{"formula": "AlCrV2O8", "sg": "P-1", "xc": "r2SCAN+U", "rigidity modulus [GPa]": 81, "modulus of elasticity [GPa]": 210}